Simulation summary

PBE0-D3(BJ) on r2SCAN+rVV10 geometries run on GeSe2 glass, reaction Ge-Se + H2O → Ge-OH + H-Se of one molecule with one Ge-Se bond, at one 2.36 Å bond picked as typical, with the attacked Ge bonded to 4 Se, and the leaving Se to 2 Ge at an angle of 95° to the bond (remark: a learned potential made the glass) finished: calculated HOMO–LUMO gap at Γ of the initial molecule-free cell = 2.25 eV, calculated zone-center band gap of the supercell with the intact molecule next to the reaction site = 2.24 eV, calculated Γ–Γ gap of the periodic cell in the product configuration = 2.44 eV
PBE0-D3(BJ) on r2SCAN+rVV10 geometries run on SnO2 glass, reaction Sn-O + NH3 → Sn-NH2 + H-O of one molecule with one Sn-O bond, at one 2.01 Å bond picked for a low transition state, with the attacked Sn bonded to 6 O, and the leaving O to 3 Sn at angles of 132° and 138° to the bond (remark: a learned potential made the glass) finished: calculated HOMO–LUMO gap at Γ of the initial molecule-free cell = 3.08 eV, calculated zone-center band gap of the supercell with the intact molecule next to the reaction site = 3.24 eV
PBE0-D3(BJ) on r2SCAN+rVV10 geometries run on Na2Si2O5 glass, reaction Na-O + H2 → Na-H + H-O of one molecule with one Na-O bond, at one 2.34 Å bond picked for a low transition state and for a low product, with the attacked Na bonded to 4 O, and the leaving O to 1 Si and 3 Na at angles of 101°, 104° and 135° to the bond (remark: a learned potential made the glass; the attacked bond doesn't fully break) finished: calculated zone-centre energy gap of the cell at the reaction's saddle point = 5.55 eV, calculated Γ–Γ gap of the periodic cell in the product configuration = 5.33 eV
PBE0-D3(BJ) on r2SCAN+rVV10 geometries run on InGaZnO4 glass, reaction In-O + HF → In-F + H-O of one molecule with one In-O bond, at one 2.12 Å bond picked for a low transition state, with the attacked In bonded to 6 O, and the leaving O to 1 Zn and 2 In at angles of 116° and 138° to the bond (remark: a learned potential made the glass; the molecule falls apart with no barrier; the attacked bond doesn't fully break) finished: calculated Γ–Γ gap of the periodic cell in the product configuration = 3.29 eV
PBE0-D3(BJ) on r2SCAN+rVV10 geometries run on amorphous La2Hf2O7, reaction La-O + NH3 → La-NH2 + H-O of one molecule with one La-O bond, at one 2.57 Å bond picked as typical, with the attacked La bonded to 6 O, and the leaving O to 4 La at angles of 97°, 98° and 146° to the bond (remark: a learned potential made the glass; the attacked bond doesn't fully break) finished: calculated Γ–Γ gap of the periodic cell in the product configuration = 5.21 eV
PBE0-D3(BJ) on r2SCAN+rVV10 geometries run on amorphous WO3, reaction W-O + HBr → W-Br + H-O of one molecule with one W-O bond, at one 2.02 Å bond picked for a low transition state, with the attacked W bonded to 5 O, and the leaving O to 2 W at an angle of 145° to the bond (remark: a learned potential made the glass; its cells are open ones, with large voids; the molecule splits at another bond first; the attacked bond doesn't fully break) finished: calculated Γ–Γ gap of the periodic cell in the product configuration = 3.35 eV
PBE0-D3(BJ) on r2SCAN+rVV10 geometries run on HfAl2O5 glass, reaction Hf-O + HBr → Hf-Br + H-O of one molecule with one Hf-O bond, at one 2.07 Å bond picked as typical, with the attacked Hf bonded to 7 O, and the leaving O to 1 Al and 2 Hf at angles of 109° and 114° to the bond (remark: a learned potential made the glass; the molecule splits at another bond first; the attacked bond doesn't fully break) finished: calculated Γ–Γ gap of the periodic cell in the product configuration = 5.78 eV
PBE0-D3(BJ) on r2SCAN+rVV10 geometries run on BPSG with an atomic ratio B:P:Si = 3:2:14 (modeled as Si28B6P4O75), reaction B-O + CH3OH → B-OCH3 + H-O of one molecule with one B-O bond, at one 1.35 Å bond picked as typical, with the attacked B bonded to 3 O, and the leaving O to 1 B and 1 Si at an angle of 149° to the bond (remark: the glass is a bond-switching model; the attacked bond doesn't fully break) finished: calculated zone-centre energy gap of the cell at the reaction's saddle point = 7.78 eV, calculated Γ–Γ gap of the periodic cell in the product configuration = 7.30 eV
PBE0-D3(BJ) on r2SCAN+rVV10 geometries run on amorphous Ta3N5, reaction Ta-N + H2 → Ta-H + H-N of one molecule with one Ta-N bond, at one 2.15 Å bond picked as typical, with the attacked Ta bonded to 6 N, and the leaving N to 4 Ta at angles of 77°, 103° and 163° to the bond (remark: a learned potential made the glass; the attacked bond doesn't fully break) finished: calculated zone-centre energy gap of the cell at the reaction's saddle point = 3.04 eV, calculated Γ–Γ gap of the periodic cell in the product configuration = 2.94 eV
PBE0-D3(BJ) on r2SCAN+rVV10 geometries run on Zn2SiO4 glass, reaction Zn-O + H2 → Zn-H + H-O of one molecule with one Zn-O bond, at one 1.94 Å bond picked as typical, with the attacked Zn bonded to 4 O, and the leaving O to 1 Si and 2 Zn at angles of 101° and 134° to the bond (remark: a learned potential made the glass; reducing the cations instead may be far more favourable) finished: calculated zone-centre energy gap of the cell at the reaction's saddle point = 4.74 eV, calculated Γ–Γ gap of the periodic cell in the product configuration = 4.69 eV
PBE0-D3(BJ) on r2SCAN+rVV10 geometries run on LaAlO3 glass, reaction Al-O + CH3OH → Al-OCH3 + H-O of one molecule with one Al-O bond, at one 1.75 Å bond picked as typical, with the attacked Al bonded to 4 O, and the leaving O to 2 Al and 2 La at angles of 85°, 121° and 126° to the bond (remark: a learned potential made the glass) finished: calculated HOMO–LUMO gap at Γ of the initial molecule-free cell = 6.00 eV, calculated zone-center band gap of the supercell with the intact molecule next to the reaction site = 5.86 eV
PBE0-D3(BJ) on r2SCAN+rVV10 geometries run on GeSe glass, reaction Ge-Se + HCl → Ge-Cl + H-Se of one molecule with one Ge-Se bond, at one 2.48 Å bond picked for a low product, with the attacked Ge bonded to 2 Se and 2 Ge, and the leaving Se to 2 Ge at an angle of 86° to the bond (remark: a learned potential made the glass; the molecule splits at another bond first) finished: calculated Γ–Γ gap of the periodic cell in the product configuration = 1.93 eV
PBE0-D3(BJ) on r2SCAN+rVV10 geometries run on Sc2O3 glass, reaction Sc-O + HF → Sc-F + H-O of one molecule with one Sc-O bond, at one 2.11 Å bond picked for a low product, with the attacked Sc bonded to 6 O, and the leaving O to 4 Sc at angles of 101°, 104° and 113° to the bond (remark: a learned potential made the glass; the molecule falls apart with no barrier; the attacked bond doesn't fully break) finished: calculated Γ–Γ gap of the periodic cell in the product configuration = 6.02 eV
r2SCAN+rVV10 run on SrTiO3 glass, reaction Sr-O + NH3 → Sr-NH2 + H-O of one molecule with one Sr-O bond, at one 2.79 Å bond picked as typical, with the attacked Sr bonded to 8 O, and the leaving O to 3 Ti and 2 Sr at angles of 75°, 83°, 88° and 161° to the bond (remark: a learned potential made the glass; the attacked bond doesn't fully break) finished: calculated zone-centre energy gap of the cell at the reaction's saddle point = 3.46 eV, calculated Γ–Γ gap of the periodic cell in the product configuration = 3.06 eV
PBE0-D3(BJ) on r2SCAN+rVV10 geometries run on amorphous Hf2Si2O5N2, reaction Hf-N + H2 → Hf-H + H-N of one molecule with one Hf-N bond, at one 2.46 Å bond picked as typical, with the attacked Hf bonded to 5 O and 3 N, and the leaving N to 1 Si and 3 Hf at angles of 94°, 94° and 127° to the bond (remark: a learned potential made the glass; a higher saddle may lie on the way) finished: calculated zone-centre energy gap of the cell at the reaction's saddle point = 5.00 eV
PBE0-D3(BJ) on r2SCAN+rVV10 geometries run on Si-rich a-SiN:H with 13 at.% H (Si52N56H16 model), reaction Si-Si + H2 → Si-H + H-Si of one molecule with one Si-Si bond, at one 2.26 Å bond picked for a low transition state, with the attacked Si bonded to 3 N and 1 Si, and the leaving Si to 3 N and 1 Si at angles of 96°, 109° and 122° to the bond (remark: the glass is a bond-switching model) finished: calculated HOMO–LUMO gap at Γ of the initial molecule-free cell = 3.99 eV, calculated zone-center band gap of the supercell with the intact molecule next to the reaction site = 3.99 eV, calculated Γ–Γ gap of the periodic cell in the product configuration = 4.00 eV
PBE0-D3(BJ) on r2SCAN+rVV10 geometries run on hydrogenated amorphous carbon (a-C:H) with 36% H (modelled as C96H54), reaction C=C + HBr → C(Br)-CH of one molecule with one C=C bond, at one 1.34 Å bond picked as typical, with the attacked C bonded to 1 H and 2 C, and the double bond's other C to 3 C at angles of 113° and 127° to the bond (remark: the glass is a bond-switching model) finished: calculated HOMO–LUMO gap at Γ of the initial molecule-free cell = 4.30 eV, calculated zone-center band gap of the supercell with the intact molecule next to the reaction site = 4.32 eV, calculated Γ–Γ gap of the periodic cell in the product configuration = 4.38 eV
PBE0-D3(BJ) on r2SCAN+rVV10 geometries run on hydrogenated a-SiC containing 42 atom % H (Si40C44H60 supercell), reaction Si-H + CH3OH → Si-OCH3 + H2 of one molecule with one Si-H bond, at one 1.5 Å bond picked for a low transition state and for a low product, with the attacked Si bonded to 1 H and 3 C, and the leaving H to 1 Si (remark: the glass is a bond-switching model) finished: calculated HOMO–LUMO gap at Γ of the initial molecule-free cell = 4.32 eV, calculated zone-center band gap of the supercell with the intact molecule next to the reaction site = 4.34 eV, calculated zone-centre energy gap of the cell at the reaction's saddle point = 4.31 eV, calculated Γ–Γ gap of the periodic cell in the product configuration = 4.34 eV
PBE0-D3(BJ) on r2SCAN+rVV10 geometries run on In2O3 glass, reaction In-O + H2 → In-H + H-O of one molecule with one In-O bond, at one 2.05 Å bond picked for a low product, with the attacked In bonded to 5 O, and the leaving O to 3 In at angles of 100° and 141° to the bond (remark: a learned potential made the glass) finished: calculated HOMO–LUMO gap at Γ of the initial molecule-free cell = 2.79 eV, calculated zone-center band gap of the supercell with the intact molecule next to the reaction site = 2.90 eV
PBE0-D3(BJ) on r2SCAN+rVV10 geometries run on non-crystalline SiO2 with 1 mol of OH per 6 mol of Si (simulation cell Si36O75H6), reaction Si-O + CH3OH → Si-OCH3 + H-O of one molecule with one Si-O bond, at one 1.61 Å bond picked as typical, with the attacked Si bonded to 4 O, and the leaving O to 2 Si at an angle of 156° to the bond (remark: the glass is a bond-switching model) finished: calculated HOMO–LUMO gap at Γ of the initial molecule-free cell = 8.18 eV, calculated zone-center band gap of the supercell with the intact molecule next to the reaction site = 7.37 eV, calculated zone-centre energy gap of the cell at the reaction's saddle point = 7.94 eV, calculated Γ–Γ gap of the periodic cell in the product configuration = 7.95 eV
PBE0-D3(BJ) on r2SCAN+rVV10 geometries run on TiO2 glass, reaction Ti-O + HBr → Ti-Br + H-O of one molecule with one Ti-O bond, at one 2.08 Å bond picked for a low transition state and for a low product, with the attacked Ti bonded to 5 O, and the leaving O to 2 Ti at an angle of 143° to the bond (remark: a learned potential made the glass; the molecule falls apart with no barrier; the attacked bond doesn't fully break) finished: calculated Γ–Γ gap of the periodic cell in the product configuration = 3.99 eV
r2SCAN+rVV10 run on GeO2 glass, reaction Ge-O + NH3 → Ge-NH2 + H-O of one molecule with one Ge-O bond, at one 1.76 Å bond picked as typical, with the attacked Ge bonded to O at 1.74, O at 1.75, O at 1.76 and O at 1.77 Å, and the leaving O to 2 Ge at an angle of 126° to the bond (remark: a learned potential made the glass) finished: calculated HOMO–LUMO gap at Γ of the initial molecule-free cell = 3.92 eV, calculated zone-center band gap of the supercell with the intact molecule next to the reaction site = 3.54 eV
r2SCAN+rVV10 run on amorphous TeO2, reaction Te-O + NH3 → Te-NH2 + H-O of one molecule with one Te-O bond, at one 2.12 Å bond picked for a low product, with the attacked Te bonded to 4 O, and the leaving O to 2 Te at an angle of 141° to the bond (remark: a learned potential made the glass; the highest of 2 saddles) finished: calculated zone-centre energy gap of the cell at the reaction's saddle point = 2.84 eV
r2SCAN+rVV10 run on Ga2O3 glass, reaction Ga-O + HBr → Ga-Br + H-O of one molecule with one Ga-O bond, at one 1.84 Å bond picked as typical, with the attacked Ga bonded to 4 O, and the leaving O to 3 Ga at angles of 114° and 114° to the bond (remark: a learned potential made the glass) finished: calculated HOMO–LUMO gap at Γ of the initial molecule-free cell = 2.53 eV
r2SCAN+rVV10 run on a-SiCN:H with 21 at.% H (modeled as Si46N32C26H28), reaction Si-H + HBr → Si-Br + H2 of one molecule with one Si-H bond, at one 1.5 Å bond picked as typical, with the attacked Si bonded to H at 1.50, C at 1.78, C at 1.82 and C at 1.97 Å, and the leaving H to 1 Si (remark: the glass is a bond-switching model; this glass's gap and easiest reactions may be those of defects) finished: calculated HOMO–LUMO gap at Γ of the initial molecule-free cell = 1.77 eV, calculated zone-center band gap of the supercell with the intact molecule next to the reaction site = 1.80 eV, calculated zone-centre energy gap of the cell at the reaction's saddle point = 1.25 eV, calculated Γ–Γ gap of the periodic cell in the product configuration = 1.83 eV
PBE0-D3(BJ) on r2SCAN+rVV10 geometries run on Al3O3N glass, reaction Al-N + H2 → Al-H + H-N of one molecule with one Al-N bond, at one 1.92 Å bond picked for a low transition state, with the attacked Al bonded to 1 O and 3 N, and the leaving N to 4 Al at angles of 101°, 106° and 133° to the bond (remark: a learned potential made the glass) finished: calculated HOMO–LUMO gap at Γ of the initial molecule-free cell = 5.61 eV, calculated zone-center band gap of the supercell with the intact molecule next to the reaction site = 5.72 eV, calculated zone-centre energy gap of the cell at the reaction's saddle point = 5.39 eV, calculated Γ–Γ gap of the periodic cell in the product configuration = 5.81 eV
PBE0-D3(BJ) on r2SCAN+rVV10 geometries run on Zr2Al2O7 glass, reaction Zr-O + HBr → Zr-Br + H-O of one molecule with one Zr-O bond, at one 2.17 Å bond picked for a low transition state and for a low product, with the attacked Zr bonded to 7 O, and the leaving O to 1 Al and 2 Zr at angles of 99° and 138° to the bond (remark: a learned potential made the glass) finished: calculated HOMO–LUMO gap at Γ of the initial molecule-free cell = 5.81 eV
r2SCAN+rVV10 run on organosilicate glass (SiCOH) with one methyl group to three Si (modelled as Si30C10O55H30), reaction Si-O + HBr → Si-Br + H-O of one molecule with one Si-O bond, at one 1.61 Å bond picked as typical, with the attacked Si bonded to 4 O, and the leaving O to 2 Si at an angle of 138° to the bond (remark: the glass is a bond-switching model) finished: calculated HOMO–LUMO gap at Γ of the initial molecule-free cell = 6.27 eV, calculated zone-center band gap of the supercell with the intact molecule next to the reaction site = 5.77 eV, calculated zone-centre energy gap of the cell at the reaction's saddle point = 5.64 eV, calculated Γ–Γ gap of the periodic cell in the product configuration = 5.64 eV
PBE0-D3(BJ) on r2SCAN+rVV10 geometries run on a-Si:H with C_H = 10 at.% (simulation cell: H12Si108), reaction Si-H + NH3 → Si-NH2 + H2 of one molecule with one Si-H bond, at one 1.5 Å bond picked as typical, with the attacked Si bonded to H at 1.50, Si at 2.30, Si at 2.32 and Si at 2.32 Å, and the leaving H to 1 Si (remark: a learned potential made the glass) finished: calculated HOMO–LUMO gap at Γ of the initial molecule-free cell = 2.33 eV, calculated zone-center band gap of the supercell with the intact molecule next to the reaction site = 2.12 eV, calculated Γ–Γ gap of the periodic cell in the product configuration = 2.33 eV
PBE0-D3(BJ) on r2SCAN+rVV10 geometries run on GeS2 glass, reaction S-S + CH3OH → S-OCH3 + H-S of one molecule with one S-S bond, at one 2.06 Å bond picked for a low transition state, with the attacked S bonded to 1 S and 1 Ge, and the leaving S to 1 S and 1 Ge at an angle of 100° to the bond (remark: a learned potential made the glass) finished: calculated HOMO–LUMO gap at Γ of the initial molecule-free cell = 2.79 eV, calculated zone-center band gap of the supercell with the intact molecule next to the reaction site = 2.80 eV, calculated Γ–Γ gap of the periodic cell in the product configuration = 2.86 eV
PBE0-D3(BJ) on r2SCAN+rVV10 geometries run on Ta2O5 glass, reaction Ta-O + HCl → Ta-Cl + H-O of one molecule with one Ta-O bond, at one 1.89 Å bond picked for a low transition state, with the attacked Ta bonded to 5 O, and the leaving O to 2 Ta at an angle of 160° to the bond (remark: a learned potential made the glass) finished: calculated HOMO–LUMO gap at Γ of the initial molecule-free cell = 5.48 eV, calculated zone-center band gap of the supercell with the intact molecule next to the reaction site = 5.45 eV